DFT results

| formula | space group | system | functional | remark | result |
|---|---|---|---|---|---|
| InAl3Bi4 | I-42m | - | Meep, on r2SCAN | - | WGP extinction ratio at 365 nm 52.7 dB; WGP transmission T (λ = 365 nm) 58 % |
| MoTeSe | R3m | - | Meep, on r2SCAN with the gap of HSE06 | - | WGP extinction ratio at 365 nm 50.8 dB; WGP transmission T (λ = 365 nm) 60 % |
| Sr2Pd9Sb3 | C2/c | - | Meep, on r2SCAN | - | WGP extinction ratio at 365 nm 19.8 dB; WGP transmission T (λ = 365 nm) 63 % |
| WAlSi | P3_112 | - | Meep, on r2SCAN | - | WGP extinction ratio at 365 nm 36.2 dB; WGP transmission T (λ = 365 nm) 61 % |
| TaIrGe | F-43m | gap: HSE06, wavelength: 365, period: 100, width: 30, height: 150 | an index that was given by hand | a lower bound, with an index that was given by hand | WGP extinction ratio at 365 nm 67.6 dB |
| Mo4Al3Ge5 | P1 | - | Meep, on r2SCAN | - | WGP extinction ratio at 365 nm 58.6 dB; WGP transmission T (λ = 365 nm) 58 % |
| Pb3Se2S | P-3m1 | - | Meep, on r2SCAN+rVV10 with the gap of HSE06 | - | WGP extinction ratio at 365 nm 43.4 dB; WGP transmission T (λ = 365 nm) 65 % |
| Ti2RhIr3Zn2 | Pn-3m | - | Meep, on r2SCAN | - | WGP extinction ratio at 365 nm 46.3 dB; WGP transmission T (λ = 365 nm) 60 % |
| PaRu3B | Pm-3m | gap: HSE06, wavelength: 365, period: 100, width: 30, height: 150 | Meep, on r2SCAN | - | WGP extinction ratio at 365 nm 47.7 dB; WGP transmission T (λ = 365 nm) 59 % |
| Zn2Ge2Sb3As | C2 | - | Meep, on r2SCAN with the gap of HSE06 | - | WGP extinction ratio at 365 nm 38.1 dB; WGP transmission T (λ = 365 nm) 62 % |
| W5ReC6 | P-62m | - | Meep, on r2SCAN | - | WGP extinction ratio at 365 nm 57.4 dB; WGP transmission T (λ = 365 nm) 56 % |
| Sc4SeS4 | C2/m | - | Meep, on r2SCAN | - | WGP extinction ratio at 365 nm 12.2 dB; WGP transmission T (λ = 365 nm) 77 % |